Simulation summary

| compound | space group | system | functional | substitutional energy [eV] |
|---|---|---|---|---|
| Cd4S3Se | P3m1 | N substituting for S (site 3 of 3), 1 in 12 | MACE-MPA-0 (machine-learned potential) | 3.01 |